Simulation summary

Q: What does optB88-vdW//r²SCAN+rVV10 give for the reaction Hf(NMe2)4 → C8H23HfN4* + H* (by C-H scission; Hf(NMe2)4 = tetrakis(dimethylamido)hafnium) at a full inhibitor layer of butanethiol (bound by BuSH → C4H9S* + H*; 3.6 per nm²), less one molecule per cell, on bare CoSi2(111) slab with a Si-Co-Si top trilayer (1.10 nm² of surface per supercell) (remark: not checked against measurements; other bonds change too)?
A: The reaction energy before product desorption, relative to the separated reactants is -0.44 eV.

Task: estimate the transition-state theory on r²SCAN+rVV10 result for the reaction O-H* + HfCp(NMe2)3 → O-Hf(NMe2)3* + CpH (HfCp(NMe2)3 = (cyclopentadienyl)tris(dimethylamido)hafnium) on wurtzite CoO(0001) with 5.7 bridging OH per nm² (a model of cobalt's native oxide) (1.40 nm² cell, gas at 10 Pa) (remark: this method missed its lab check on sticking probabilities; a higher saddle may lie on the way; a lower path may exist; includes a rearrangement of the surface; with estimated vibrations).
Answer: log10 of the net rate per site in s⁻¹ at 150 °C, for this reaction in the absence of competing ones 0.7, log10 of the net rate per site in s⁻¹ at 250 °C, for this reaction in the absence of competing ones 0.8, log10 of the net rate per site in s⁻¹ at 350 °C, for this reaction in the absence of competing ones -0.4 and log10 of the net rate per site in s⁻¹ at 450 °C, for this reaction in the absence of competing ones -1.2

Task: estimate the rev-vdW-DF2//r²SCAN+rVV10 result for the reaction MoH2(PhEt)* + H2 → MoH2(H2)* + PhEt on Si(100)-(2×1), with one H on each dimer atom, carrying the product of Mo(PhEt)2 → Mo(PhEt)* + PhEt (with further changes of bonds) (1.18 nm² of surface per supercell) (remark: not checked against measurements; a structure isn't fully relaxed; the precursor's own reaction is doubtful).
Answer: ΔE_r for non-interacting reactants going to non-interacting products 2.83 eV

Q: What does r²SCAN+rVV10 give for bis(1-dimethylamino-2-propoxo)copper adsorbed on a-Si3N4 with 4.3 NH2/nm² and 4.3 NH/nm² (2.33 nm² of surface per supercell) (remark: one patch of a glass that a learned potential made; the slab has a lower form)?
A: The difference in cell dipole moment, after minus before adsorption (positive if its positive end points outward) is 0.05 e Å, the zero-point correction to the adsorption energy, ΔE_ZPE is 0.04 eV and the harmonic adsorption entropy at 250 °C and 1 bar is -203 J/(mol K).

Task: estimate the optB88-vdW//r²SCAN+rVV10 result for the reaction O-H* + Mn(EtCp)2 → O-Mn(EtCp)* + EtCpH (Mn(EtCp)2 = bis(ethylcyclopentadienyl)manganese) on methylated amorphous SiO2 as a model for SiOCH, with 2.8 Si–CH3 nm⁻² and 1.4 OH nm⁻² (1.45 nm² of surface per supercell) (remark: r2SCAN+rVV10 missed its lab check on barriers; includes a change of spin, on which the methods differ by about 1 eV; one patch of a glass that a learned potential made; the slab may have a lower form).
Answer: surface reaction barrier starting from the adsorbed state 1.28 eV

Q: What does rev-vdW-DF2//r²SCAN+rVV10 give for the reaction MoCl5 → MoCl4* + Cl* at a full inhibitor layer of butanethiol (bound by BuSH → C4H9S* + ½ H2; 5.3 per nm²) on W(110)-(2×1)-O (0.5 ML, threefold hollow sites) (1.70 nm² of surface per supercell) (remark: not checked against measurements; a higher saddle may lie on the way; an inhibitor lifts off the surface, over an unknown barrier; an unconfirmed saddle; includes a rearrangement of the surface; the inhibitors move aside, over an unknown barrier)?
A: The ΔE‡ relative to the separated reactants is 1.15 eV.

Q: What does transition-state theory on rev-vdW-DF2//r²SCAN+rVV10 give for the reaction C2H5O* + H2O → EtOH + OH* at a full inhibitor layer of ethanol (bound by EtOH + OH* → C2H5O* + H2O; 3.4 per nm²) on a-WO3 surface (4.1 OH nm⁻²) representing the native oxide of tungsten (1.46 nm² slab cell, gas phase at 10 Pa) (remark: r2SCAN+rVV10 missed its lab check on layers' densities and losses; a lower path may exist; one patch of a glass that a learned potential made)?
A: The E_a(from adsorbed state, 250 °C) in the Arrhenius rate law is 1.33 eV, the log k (base 10, k in s⁻¹) for the surface reaction from the adsorbed state at 250 °C is 2.3, the decadic logarithm of the reverse reaction rate constant, k in s⁻¹, at 250 °C is 10.7 and the log10 of the reaction probability at 250 °C is -10.4.

Task: estimate the transition-state theory on optB88-vdW//r²SCAN+rVV10 result for bis(ethylcyclopentadienyl)ruthenium adsorbed on a full inhibitor layer of aniline (bound by aniline → C6H6N* + ½ H2; 4.0 per nm²), less one molecule per cell, on (2×2)-O/Ru(0001) with 1/4 ML of O at hcp sites (1.76 nm² of surface per supercell) (remark: not checked against measurements; with estimated vibrations).
Answer: E_a(molecular desorption, 250 °C) in the Arrhenius rate law 0.96 eV, log10 k_des (k_des in s⁻¹) for desorption of the intact molecule at 150 °C 6.7, log10 k_des (k_des in s⁻¹) for desorption of the intact molecule at 250 °C 9.0 and log10 k_des (k_des in s⁻¹) for desorption of the intact molecule at 350 °C 10.4

Q: What does transition-state theory on rev-vdW-DF2//r²SCAN+rVV10 give for the reaction Hf(NMe2)4 → C8H23HfN4* + H* (by C-H scission, on the surface's metal atoms; Hf(NMe2)4 = tetrakis(dimethylamido)hafnium) at a full inhibitor layer of aniline (bound by aniline → C6H6N* + ½ H2; 3.9 per nm²), less one molecule per cell, on Mo(110)-(2×1)-O (0.5 ML, threefold hollow sites) (1.82 nm² slab cell, gas phase at 10 Pa) (remark: not checked against measurements; with estimated vibrations)?
A: The E_a(from adsorbed state, 250 °C) in the Arrhenius rate law is 0.58 eV, the log k (base 10, k in s⁻¹) for the surface reaction from the adsorbed state at 250 °C is 2.2, the decadic logarithm of the reverse reaction rate constant, k in s⁻¹, at 250 °C is 10.0 and the log10 of the reaction probability at 250 °C is -11.0.

Q: What does transition-state theory on optB88-vdW//r²SCAN+rVV10 give for the reaction [C3H4F3S]* + HfCl4 → Cl* + [C3H4F3S]HfCl3 at a full inhibitor layer of CF3C2H4SH (bound by CF3C2H4SH → C3H4SF3* + ½ H2; 6.1 per nm²), less one molecule per cell, on clean Cu(111) (1.48 nm² slab cell, gas phase at 10 Pa) (remark: not checked against measurements; from a constrained structure, not a true saddle; the reference layer relaxed to a lower form; with estimated vibrations)?
A: The E_a(from adsorbed state, 250 °C) in the Arrhenius rate law is 2.22 eV, the log k (base 10, k in s⁻¹) for the surface reaction from the adsorbed state at 250 °C is -8.6 and the log10 of the reaction probability at 250 °C is -20.7.

Q: What does transition-state theory on ωB97M-V//r²SCAN+rVV10 give for the reaction OH* + toluidine → C7H8N* + H2O (toluidine = p-toluidine) on amorphous HfO2 with 6.7 OH per nm² (1.19 nm² cell, gas at 10 Pa) (remark: r2SCAN+rVV10 missed its lab check on sticking probabilities; one patch of a glass that a learned potential made)?
A: The log10 of the reaction probability at 250 °C is -5.8.

Q: What does rev-vdW-DF2//r²SCAN+rVV10 give for the reaction Ru(tmm)(CO)3 → Ru(tmm)(CO)2* + CO (Ru(tmm)(CO)3 = tricarbonyl(trimethylenemethane)ruthenium) at a full inhibitor layer of (dimethylamino)trimethylsilane (bound by SiMe3(NMe2) + H* → SiC3H9* + C2H7N; 2.3 per nm²), less one molecule per cell, on hydroxylated rutile SnO2 (110) slab with 4.7 terminal OH/nm² and 4.7 bridging OH/nm² (1.29 nm² of surface per supercell) (remark: not checked against measurements; an unconfirmed saddle; sensitive to the slab's thickness)?
A: The ΔE‡ relative to the separated reactants is 1.16 eV, the surface reaction barrier starting from the adsorbed state is 1.75 eV and the change in transition-state energy on inhibition, inhibited minus uninhibited, most favourable site on each surface is -0.02 eV.